First-principles data

Q: What does harmonic transition-state theory on r2SCAN+rVV10//rev-vdW-DF2 give for the reaction CoCl2* + Al* → AlCl* + CoCl* on Al/Co-terminated CoAl(110) (remark: the same calculation in rev-vdW-DF2 missed its lab check on barriers; the energy of spin polarization is rev-vdW-DF2's; the saddle is only one stage's, and another may be higher; a lower minimum lies just before the saddle; DFT didn't follow the whole path; the slab's lower magnetic state isn't used)?
A: The log10 of the forward rate constant in site⁻¹ s⁻¹ at 200 °C and unit coverages is 11.6, the log10 of the forward rate constant in site⁻¹ s⁻¹ at 300 °C and unit coverages is 11.8 and the log10 of the forward rate constant in site⁻¹ s⁻¹ at 400 °C and unit coverages is 12.0.

Task: estimate the DD-RSH-CAM result for interstitial Cl in wurtzite AlN (P63mc) (remark: a lower state may be missing; this method missed its lab check).
Answer: highest stable charge state 1 e and lower limit of the stable charge states -1 e

Task: estimate the r2SCAN+rVV10//rev-vdW-DF2 result for the reaction cyclo[CCHCHCHCHCH]* → cyclo[CCCHCHCHCH]* + H* on Ru(0001) (remark: not checked against measurements).
Answer: ΔE of reaction with adsorbates at infinite separation 0.50 eV

Q: What does r2SCAN-D4//PBE0-D3(BJ) give for the gas-phase reaction La(OEt)3 + NH3 → La(NH2)(OEt)2 + EtOH (remark: not checked against measurements)?
A: The reaction enthalpy change, ΔH_rxn (298 K) is 90.2 kJ/mol.

Q: What does DFT-r2SCAN give for an O vacancy defect next to a Zr atom occupying a Si lattice site (Vac_O–Zr_Si) in low quartz (silicon(IV) oxide) (charge +2, atom: O with 1 Si at 1.62 Å and 1 Zr at 1.94 Å, 1.9 Å from the defect)?
A: The O Bader charge q (ground state) is -1.38 e and the Bader charge difference Δq of O (defective minus pristine crystal) is 0.24 e.

Task: estimate the RPBE//rev-vdW-DF2 result for the decomposition SiClI* → SiCl* + I* over Ni-terminated δ-Ni2Si(100), indexed with b < a < c (remark: not checked against measurements; an adsorbate has partly split).
Answer: ΔE of reaction with adsorbates at infinite separation -0.45 eV

Q: What does r2SCAN+rVV10 on rescaled rev-vdW-DF2 geometries give for substitutional W at a lattice site 0.7 Å below the stepped Ir(211) surface (remark: the same calculation in rev-vdW-DF2 missed its lab check on pure metals)?
A: The ΔE_sub (W from W(s), Ir to Ir(s)) is -0.94 eV and the ΔE_seg (this site minus the equivalent site at 4.6 Å depth) is 0.14 eV.

Q: What does ωB97M-V/SMD//B3LYP-D4 with 12 explicit outer waters give for the aqueous equilibrium [Cu(H2O)4]⁺ + C7H6N2 ⇌ [Cu(C7H6N2)(H2O)2]⁺ + 2 H2O (ligand, in any protonation state: benzimidazole) (remark: this method missed its lab check; the method's mean absolute error on like measurements is 1.8 log units)?
A: The log₁₀ K_bind (25 °C) is 4.7 and the standard Gibbs energy of reaction (ΔrG°) at 25 °C is -26.7 kJ/mol.

Task: estimate the r2SCAN with HSE06 band edges result for Cu on Al's site in CuAu-ordered GaAlAs2 (P-4m2) (an ordered alloy, in the growth that favours it most, with chemical potentials relative to the elements of 0 eV for Cu and -1.24 eV for Al) (remark: not checked against measurements).
Answer: formation energy at the VBM for charge state 0 1.64 eV, formation energy at the VBM for charge state -1 1.76 eV, formation energy at the VBM for charge state -2 2.79 eV and energy of defect formation with the Fermi level at the gap centre 0.84 eV

Q: What does harmonic transition-state theory on r2SCAN+rVV10//rev-vdW-DF2 give for the splitting of surface-bound WO into adsorbed tungsten and oxygen atoms on Si-terminated tetragonal WSi2(112) (remark: the same calculation in rev-vdW-DF2 missed its lab check on barriers; the saddle has no imaginary mode on a rigid slab; a much lower path may exist)?
A: The log10(k1/s⁻¹), forward step, T = 200 °C is -5.8, the log10(k1/s⁻¹), forward step, T = 300 °C is -2.6 and the log10(k1/s⁻¹), forward step, T = 400 °C is -0.4.

Q: What does DFT-HSE06 give for Cu_Mo point defect in suspended monolayer 2H-MoTe2 (remark: such sites, shapes and spins missed their lab check)?
A: The shortest Cu–Te bond length, charge state -1 is 2.51 Å, the Bader charge of the Cu atom in charge state -1 is 0.13 e, the shortest Cu–Te bond length, charge state -2 is 2.50 Å and the Bader charge of the Cu atom in charge state -2 is 0.14 e.

Task: estimate the r2SCAN+rVV10 result for an S atom (bonded to H and C, and to Hf of the surface; donating an H bond to O) of intact adsorbed MeSH on monoclinic HfO2(-111) hydroxylated to 2.3 bridged and 2.3 terminal OH groups/nm² (adsorbate coverage of 0.76 per nm²).
Answer: interatomic distance between bonded S and H atoms 1.37 Å, interatomic distance between bonded S and C atoms 1.81 Å, d(S–Hf_surf) 2.80 Å, hydrogen-bond distance from the donated H to the O acceptor 1.84 Å and vertical distance above the highest heavy atom of the adsorbate-free surface 1.0 Å

Task: estimate the DFT-r2SCAN result for interstitial H at the Σ5 (310)[001] symmetric tilt grain boundary in CsCl-type RuAl (most stable site, one solute atom per 0.84 nm²).
Answer: distance between the hydrogen solute and its closest ruthenium neighbor 1.85 Å, q_Bader of the H solute -0.26 e and H solute Voronoi volume 9.6 Å3

Task: estimate the rev-vdW-DF2 result for atomic Al adsorbed on Al/Ni-terminated NiAl(110) precovered with 3.2 I per nm² (supercell area of 0.94 nm²) (remark: this method missed its lab check on clean surfaces).
Answer: ΔE_form vs. Al(s) 0.11 eV and change in adsorbate binding energy from the clean surface (positive = weakened, negative = strengthened) -0.07 eV

Q: What does DFT-r2SCAN give for the asymmetric 33° grain boundary (-7 7 -2)/(-5 5 -6) in θ-CuAl2 (remark: not checked against measurements; may depend on the cell's size)?
A: The grain boundary energy is 0.52 J/m2.

Task: estimate the r2SCAN+rVV10 result for tetragonal ZrO2 (P42/nmc) with cation sites 6.25% occupied by Mo and 3.12% vacant as charge compensation (σ = 0, single SQS configuration, Zr29Mo2O64) (remark: this method missed its lab check; the tetragonal cell is distorted, and is tetragonal only on average).
Answer: mean static dielectric constant at fixed strain 39.6, smallest principal value of εr^S (static) 23.1, intermediate principal static dielectric constant (strain-clamped) 46.2 and highest principal static relative permittivity at constant strain 49.5

Q: What does r2SCAN+rVV10//rev-vdW-DF2 give for CHNCHC(ads) → CCHNC(ads) + H(ads) on CoSi(100) with mixed Co/Si termination (remark: the same calculation in rev-vdW-DF2 missed its lab check; the slab's lower magnetic state isn't used)?
A: The activation energy from the adsorbed reactant is 1.12 eV.

Task: estimate the r2SCAN + spin-orbit coupling + Boltzmann transport with a constant mean free path result for CaCu5-type Cu5Y (geometry optimized at the r²SCAN level) (remark: the same calculation in r2SCAN missed its lab check; so anisotropic that a polycrystal's value can lie far from the mean).
Answer: apparent carrier concentration from the magnitude of the mean Hall coefficient at 295 K 3.70 ×10²² cm⁻³ and μ_Hall/ℓ (T = 295 K, MFP ℓ in nm) 1.74 cm²/Vs

Task: estimate the HSE06 on r2SCAN geometries result for an O atom (bonded to 2 In, 1 Ga and 1 Zn; 3.23 Å from the defect) at an O vacancy holding one H (charge -1; as H on metal; the missing O was bonded to 1 In, 1 Ga and 2 Zn; nearest metals Ga at 1.5 Å, In at 1.9 Å, Zn at 2.2 Å, In at 3.0 Å and In at 3.6 Å) in amorphous oxide with a metal composition of In:Ga:Zn = 2:1:2 (remark: such values missed their lab check; a learned potential made the glass; metals trap two of the electrons, and in HSE06 such forms are almost never as stable as charge +1).
Answer: ¹⁷O C_Q 3.36 MHz

Q: What does B2GP-PLYP-D3(BJ)//ωB97X-D3(BJ) give for ion-pair production in the gas phase (e + SnH2(OH)2 → SnH(OH)2⁺ + H⁻ + e) (remark: not checked against measurements)?
A: The thermochemical threshold at 0 K is 10.13 eV.

Task: estimate the r2SCAN-D4//PBE0-D3(BJ) result for the gas-phase reaction Ga(NMe2)3 + HF → GaF(NMe2)2 + HNMe2 (remark: not checked against measurements).
Answer: reaction enthalpy change, ΔH_rxn (298 K) -65.4 kJ/mol

Task: estimate the DFT (LDA) result for polar orthorhombic (Pca21) ZrO2 with Ce on 6.25% of the cation sites, with the dopants filling adjacent cation planes in turn, normal to the polar phase's b axis (stress-free, Zr30Ce2O64 cell, uniform polarization reversal through the tetragonal structure) (remark: not checked against measurements).
Answer: ferroelectric switching barrier 29.1 meV per formula unit, energy of the polarization-reversed state with respect to the starting state, for a fixed dopant arrangement -0.1 meV per formula unit and spontaneous polarisation along c, taken as half the switched charge 53.5 μC/cm2

Task: estimate the DFT-r2SCAN result for an O atom (bonded to 1 Ga and 2 Zn; 3.48 Å from the defect) at interstitial H (charge -1; as a hydroxyl; nearest metals Zn at 2.4 Å, In at 2.5 Å, In at 2.5 Å, In at 2.6 Å and Ga at 2.9 Å) in a-InGaZnO4 (low density, 5.53 g/cc) (remark: such values missed their lab check; a learned potential made the glass; it may ionize in a larger cell; metals trap two of the electrons, and in HSE06 such forms are almost never as stable as charge +1; the sign means little, as η is near 1).
Answer: ¹⁷O C_Q 5.01 MHz and electric-field-gradient (EFG) asymmetry η 0.91

Task: estimate the DFT-HSE06 result for wurtzite GaN with Lu on 4.17% of the cation sites (stress-free, one quasi-random Ga46Lu2N48 cell, single domain) (remark: not checked against measurements).
Answer: elastic stiffness coefficient c11 (Voigt notation) 349 GPa, elastic stiffness coefficient c12 (Voigt notation) 132 GPa, elastic stiffness coefficient c13 (Voigt notation) 102 GPa, elastic stiffness coefficient c33 (Voigt notation) 371 GPa and elastic stiffness coefficient c44 (Voigt notation) 95 GPa

Task: estimate the r2SCAN-D4/SMD//B3LYP-D4 result for the reaction in which H2PO4⁻ helps water split the Si–N bond of the silicon nitride model fragment Si(NH2)2(OH)-NHSiH3 in an aqueous medium (3 extra explicit H2O, [etchant] = 1 M, associative pathway) (remark: this method missed its lab check).
Answer: ΔG(INT3, adduct) vs. separated reactants at 25 °C -19.5 kJ/mol, G_rel of the 4th intermediate (adduct, 25 °C, separated reactants as reference) -40.7 kJ/mol, ΔG(TS5, Si-O breaking) at 25 °C relative to separated reactants 1.2 kJ/mol, ΔG for forming the fifth intermediate, an adduct, from the separate reactants at 25 °C -41.5 kJ/mol, Gibbs energy of the sixth transition state relative to the separated reactants (H transfer, 25 °C) -18.7 kJ/mol and G(Int6, adduct) − G(separated reactants) at 25 °C -17.5 kJ/mol

Task: estimate the PBEsol on r2SCAN+rVV10 geometries result for a free-standing (100) slab of antipolar orthorhombic (Pbca) ZrO2 with 6 cation layers (indexing cell 10.1 Å × 5.3 Å × 5.1 Å, O-to-NH substitution density of 1 per 27 Å² per side) (remark: not checked against measurements; sensitive to the arrangement of H).
Answer: unsigned vacuum potential jump ΔV_vac between opposite faces 0.00 eV

Q: What does DFT-r2SCAN give for a Ti vacancy in a stack of amorphous HfO2 between Ti3AlC(001) electrodes (on a site coordinated to 4 Al + 1 C + 1 O in the electrode plane adjoining interface 1, at an areal concentration of 7.2×10¹³ cm⁻²) (remark: one site in one model)?
A: The shortest cross-vacancy distance d_C–Al is 3.49 Å.

Task: estimate the LAK on r2SCAN geometries result for a Ga atom (bonded to 4 O at 1.80 to 1.87 Å) (the lower in coupling of 2 such) in amorphous oxide with a metal composition of In:Ga:Zn = 1:4:1 (quenched structure 2, no defects) (remark: such values missed their lab check; a learned potential made the glass).
Answer: ⁷¹Ga quadrupole coupling constant (C_Q) 13.9 MHz

Q: What does rev-vdW-DF2//r2SCAN+rVV10 give for the reaction H* + H* → H2(g) (recombinative desorption) at the two atoms of one dimer (Si-H and Si-H) on otherwise clean silicon(001)-2×1, strained by −3.0% in-plane (2.22 nm² supercell) (remark: r2SCAN+rVV10 missed its lab check on barriers)?
A: The activation barrier is 2.29 eV and the reverse reaction barrier relative to the adsorbed product state is 0.62 eV.

Task: estimate the rev-vdW-DF2 result for Mo(N(CH3)2)(NH3)* dissociation to Mo(NH3)* + N(CH3)2* on β-Mo2N(001) (Mo/N-terminated).
Answer: length of the breaking Mo-N bond in the transition state 3.23 Å, magnitude of the TS imaginary frequency with the slab atoms held fixed 84 cm⁻¹, net Bader charge of the adsorbate at the transition state -0.28 e and zero-point vibrational energy correction to the forward reaction barrier -0.07 eV

Task: estimate the rev-vdW-DF2 on r2SCAN+rVV10 geometries result for the reaction Si-O + H2 → Si-H + H-O of one molecule with one Si-O bond in amorphous Si42C10O64 cell representing H-free SiOC with 9 at.% C (one scissile bond of 1.67 Å selected for a low-lying transition state, with 4 O around the target Si and 2 Si around the leaving O, whose other bond is at 158° to it) (remark: barely checked against measurements; the glass is a bond-switching model; probably about 0.2 eV too low, to judge by coupled cluster on molecules).
Answer: E(TS) − E(free molecule) − E(empty glass) 1.56 eV and ETS − E(lowest state of the molecule beside the bond) 1.68 eV

Task: estimate the harmonic transition-state theory on RPBE//rev-vdW-DF2 result for the surface reaction CH3CC(a) → CH2CC(a) + H(a) on the Si termination of hexagonal MoSi2(10-11).
Answer: log10(k1/s⁻¹), forward step, T = 200 °C -1.8, log10(k1/s⁻¹), forward step, T = 300 °C 0.8, log10(k1/s⁻¹), forward step, T = 400 °C 2.6 and log10(k_rev/s⁻¹) at 300 °C, per site at unit coverages 5.3